DFT results

DFT (PBE) gives Zr3Al3C5 [P63/mmc] (-1% uniaxial strain along [1-100]) a density of states N(E) averaged over approximately EF ± 0.4 eV of 0.094 states/eV per atom, an E(ε) − E(0) of 1.462 meV per atom and a uniaxial stress σ (positive in tension) of -3.733 GPa.